| formula | space group | system | functional | remark | result | experimental value |
|---|---|---|---|---|---|---|
| moganite (silicon dioxide) | - | at 300 K | r2SCAN | - | lattice thermal conductivity along the a axis 7.5 W/(m K); κph ∥ b 3.5 W/(m K); κ_lat (c axis) 6.7 W/(m K) | SiO2 (low quartz, P3121): thermal conductivity = 6 W/(m K) (single crystal, in the basal plane, 298 K); SiO2 (α): thermal conductivity = 12 W/(m K) (along c, 300 K) |
| lithiowodginite (Ta3LiO8) | - | - | r2SCAN | - | electronic contribution to the dielectric constant 4.72; ionic contribution to the dielectric constant 21.9; index of refraction 2.17; refractive index anisotropy (Δn) 0.117; R (below Eg) 0.137; electronic polarizability 18.2 Å³ per formula unit | - |
| TiBa3S5 | I4/mcm, #140 | - | r2SCAN+rVV10 | without LO-TO splitting | highest optical phonon frequency at Γ 471 cm-1 | - |
| Pd3NiCaO8 | R-3m, #166 | at 300 K | r2SCAN+U | - | lattice thermal conductivity along the a axis 26 W/(m K); κph ∥ b 26 W/(m K); κ_lat (c axis) 5.2 W/(m K) | - |